TaCo (Cmcm), (010) surface, 8.3 Å film
functional: r²SCAN+rVV10
density of states within about 0.2 eV of the Fermi level: 1.050 states/eV per atom

RuNi3Al4 (P4/mmm), (110) surface, 10.4 Å film
functional: r²SCAN
density of states within about 0.2 eV of the Fermi level: 0.406 states/eV per atom

Ni4ScAs2 (001) surface (P42/mnm), 9.3 Å film
functional: HSE
density of states within about 0.2 eV of the Fermi level: 0.512 states/eV per atom

GaCo3Ti2 (10-10) surface (P-3m1), 7.1 Å film
functional: r²SCAN+rVV10
remark: doubtful
density of states within about 0.2 eV of the Fermi level: 0.518 states/eV per atom
spin polarisation near the Fermi level: 33.34 %
largest spin moment on one atom: 1.553 μB

Ni8Ta5 (10-11) surface (R-3m), 8.1 Å film
functional: vdW-DF3-opt2
density of states within about 0.2 eV of the Fermi level: 1.080 states/eV per atom

CaTi2Ir3 (P4/mmm), (110) surface, 8.6 Å film
functional: HSE
density of states within about 0.2 eV of the Fermi level: 0.522 states/eV per atom

AgScY2 (110) surface (P4/mmm), 4.9 Å film
functional: GGA-PBEsol
density of states within about 0.2 eV of the Fermi level: 1.764 states/eV per atom

VRh2 (Pnma), (100) surface, 10.3 Å film
functional: r²SCAN+SOC
density of states within about 0.2 eV of the Fermi level: 0.941 states/eV per atom

AlFe2, (0001)-oriented film, about 10 Å thick ({111} on the underlying cubic axes), with Mn for the outermost Fe
functional: GGA-PBEsol
density of states within about 0.2 eV of the Fermi level: 0.550 states/eV per atom
spin polarisation near the Fermi level: -5.66 %
largest spin moment on one atom: 3.469 μB

NiHfSc (001) surface (Pnma), 15.3 Å film
functional: mBEEF
density of states within about 0.2 eV of the Fermi level: 0.866 states/eV per atom

Rh2SrAs2 (100) surface (I4/mmm), 4.0 Å film
functional: MGGAC
density of states within about 0.2 eV of the Fermi level: 1.016 states/eV per atom

Al4Pt2Ru (0001) surface (R-3m), 13.7 Å film
functional: MS-PBEl
density of states within about 0.2 eV of the Fermi level: 0.375 states/eV per atom

ordered Hf0.2Ti0.8C (C2/m)
functional: HSE
density of states within about 0.2 eV of the Fermi level: 0.098 states/eV per atom

Co2Ir (001) surface (C2/m), 11.6 Å film
functional: r²SCAN
density of states within about 0.2 eV of the Fermi level: 0.875 states/eV per atom
spin polarisation near the Fermi level: -50.67 %
largest spin moment on one atom: 2.012 μB

AuMoTi2 (110) surface (Fm-3m), 4.5 Å film
functional: GGA-PBEsol
density of states within about 0.2 eV of the Fermi level: 1.059 states/eV per atom

NbHf2CN2 (110) surface (I4mm), 11.2 Å film
functional: r²SCAN+D3(BJ)-ATM+SOC
density of states within about 0.2 eV of the Fermi level: 0.293 states/eV per atom

PdIrNb2Si2 (010) surface (Pmc21), 7.3 Å film
functional: r²SCAN+D3(BJ)-ATM
density of states within about 0.2 eV of the Fermi level: 0.705 states/eV per atom

Ir2LaGeSi (100) surface (I4mm), 12.4 Å film
functional: r²SCAN+SOC
density of states within about 0.2 eV of the Fermi level: 0.400 states/eV per atom

Bi3Sr4Ba2O2 (100) surface (I4/mmm), 7.6 Å film
functional: r²SCAN
density of states within about 0.2 eV of the Fermi level: 0.613 states/eV per atom

HfAlC2 (P4/mmm), (110) surface, 9.0 Å film
functional: HSE
remark: doubtful
density of states within about 0.2 eV of the Fermi level: 0.450 states/eV per atom

Nb2Mo3Se10 (Cm), sheet, 2 layers
functional: rVV10
density of states within about 0.2 eV of the Fermi level: 0.297 states/eV per atom

TiNiCu2 (P21/m)
functional: LDA
density of states within about 0.2 eV of the Fermi level: 0.695 states/eV per atom

SnPdSe3 (P21/m), free-standing 2D crystal, 2 layers
functional: LDA (VWN)
remark: doubtful: the k-mesh, or the interpolation on it, may be too coarse
density of states within about 0.2 eV of the Fermi level: 0.369 states/eV per atom

vanadium(IV) oxide(R)
functional: HSE03
density of states within about 0.2 eV of the Fermi level: 0.038 states/eV per atom
spin polarisation near the Fermi level: 100 %
largest spin moment on one atom: 0.898 μB